Crystal & System & Theory & Remark & Result \\
\hline
bond scission of adsorbed CH$_{2}$CHCH(CH$_{2}$)O that gives CH$_{2}$CHCHCH$_{2}$* and O* on rhodium (100) & - & rev-vdW-DF2 & not checked against measurements & reaction energy with each species adsorbed separately -0.77 eV \\
clean (0001) surface of Ru & reaction AlHMe2 → AlMe2* + H* (dissociative adsorption), 1.01 nm² slab cell & rev-vdW-DF2//r2SCAN+rVV10 & not checked against measurements & reaction energy at the most stable site found, from separated reactants to product -2.84 eV \\
non-crystalline ZnSnO$_{3}$ & reaction Sn-O + HF → Sn-F + H-O of one molecule with one Sn-O bond, for one 2 Å Sn–O bond chosen for a low-energy transition state, attacked Sn bonded to 5 O, leaving O bonded to 2 Sn and 1 Zn at 126° and 132° to that bond & r2SCAN+rVV10 & this method missed its lab check on reaction energies; a learned potential made the glass; the search is unsure in glasses with a metal; the molecule falls apart with no barrier; the attacked bond doesn't fully break & energy of reaction from the separated gas molecule and glass, negative when energetically favored -0.26 eV \\
CHNH$_{2}$* → CNH$_{2}$* + H* on the Mo/Si-terminated (110) surface of tetragonal MoSi$_{2}$ & - & optB88-vdW//rev-vdW-DF2 & not checked against measurements & reaction energy with each species adsorbed separately -0.28 eV \\
reaction Zr(N(CH3)2)4* + H* → Zr(N(CH3)2)3* + HN(CH3)2* on Al-terminated D023-ZrAl3(110) & - & RPBE//rev-vdW-DF2 & this method puts whole depositions too far uphill & reaction energy with each species adsorbed separately -0.83 eV \\
elementary step SiH$_{2}$I$_{2}$* → SiH$_{2}$I* + I* on Si-terminated WSi$_{2}$(112) (tetragonal phase) at an initial I* coverage of 5.6 nm⁻² & simulation cell of 1.24 nm² in the surface plane & RPBE//rev-vdW-DF2 & not checked against measurements; the surface itself rearranges; the layer rearranges into a higher form than its reference, and a lower one may exist; an adsorbed state may be short-lived; the layer has a lower arrangement that the search missed; may include a further rebuilding of the surface & reaction energy with each species adsorbed separately 2.17 eV \\
AlI$_{4}$(ads) → AlI$_{3}$(ads) + I(ads) on Al/Cu-terminated η2-CuAl(001) in the b < c < a axis setting & - & optB88-vdW//rev-vdW-DF2 & this method puts whole depositions too far uphill & reaction energy with each species adsorbed separately -0.11 eV \\
non-crystalline In$_{2}$O$_{3}$ & reaction In-O + NH3 → In-NH2 + H-O of one molecule with one In-O bond, at one 2.15 Å In–O bond chosen for a low-energy product, with the attacked In bonded to 6 O and the leaving O bonded to 4 In at 95°, 103° and 124° to the bond & r2SCAN+rVV10 & this method missed its lab check on reaction energies; a learned potential made the glass; other bonds change too; the search is unsure in glasses with a metal & energy of reaction from the separated gas molecule and glass, negative when energetically favored 0.11 eV \\
OSG (SiCOH) with one methyl group per Si atom (modeled as Si$_{22}$C$_{22}$O$_{33}$H$_{66}$) & reaction Si-CH3 + HBr → Si-Br + CH4 of one molecule with one Si-CH3 bond, typical-bond average, N = 3 & r2SCAN on r2SCAN+rVV10 geometries & the same calculation in r2SCAN+rVV10 missed its lab check on reaction energies; the glass is a bond-switching model & energy of reaction (referenced to the free gas and pristine glass, with the byproduct desorbed to the gas phase, negative when favorable) -0.99 eV \\
clean monoclinic HfO$_{2}$ ($\bar{1}$11) surface & reaction SiH3* → SiH2* + H* (further dissociation; following SiH3(NiPr2) → SiH3* + NiPr2*; the grafted Si is bonded to one O of the surface), periodic cell with a 1.31 nm² cross section & rev-vdW-DF2//r2SCAN+rVV10 & not checked against measurements & reaction energy 0.74 eV; reaction energy (to the product, at the best site found) -0.14 eV \\
the reaction O2* → 2 O* on Al/Cu-terminated θ-CuAl2(101) & - & r2SCAN+rVV10//rev-vdW-DF2 & not checked against measurements & reaction energy with each species adsorbed separately -5.41 eV \\
(2×1) Si(100) with Cl on every dimer atom, one each & etch step (*Si)2(*SiCl)CCl + Cl(g) → (*Si)(*SiCl)CCl2 + *Si• (Cl• breaking the C-Si back bond, from the C side; C in place of the reacting Si atom), lateral cell area of 1.18 nm² & RPBE//r2SCAN+rVV10 & not checked against measurements; other bonds change too; without the halogen atom's spin-orbit coupling & reaction energy referenced to the separated reactants -0.58 eV \\
N(CH$_{3}$)$_{2}$ loss from adsorbed Al(N(CH$_{3}$)$_{2}$)(Cp) to give Al(Cp)* + N(CH$_{3}$)$_{2}$* on Al-terminated Ni$_{2}$Al$_{3}$(10$\bar{1}$1) & - & r2SCAN+rVV10//rev-vdW-DF2 & this method puts whole depositions too far uphill & reaction energy with each species adsorbed separately 0.04 eV \\
dissociation of adsorbed Si$_{2}$H$_{6}$ into 2 SiH$_{3}$* on Si-terminated Mo$_{3}$Si(110) precovered with 3.7 PF$_{3}$ nm⁻² & simulation cell of 1.35 nm² in the surface plane & optB88-vdW//rev-vdW-DF2 & not checked against measurements; the layer rearranges into a higher form than its reference, and a lower one may exist & reaction energy with each species adsorbed separately -0.36 eV \\
the reaction Hf(CH3O)(MeCp)2(NH)* + H* → Hf(MeCp)2(NH)* + CH3OH* on Hf/N-terminated HfN(100) & - & optB88-vdW//rev-vdW-DF2 & this method puts whole depositions too far uphill; an adsorbate's ring lies on the surface, and has nearly left its metal & reaction energy with each species adsorbed separately 1.30 eV \\
reaction HfI$_{4}$* + SiH$_{3}$* → HfI$_{3}$* + SiH$_{3}$I* on Si-terminated HfSi(210) (axes b < c < a) & - & RPBE//rev-vdW-DF2 & this method puts whole depositions too far uphill & reaction energy with each species adsorbed separately 0.14 eV \\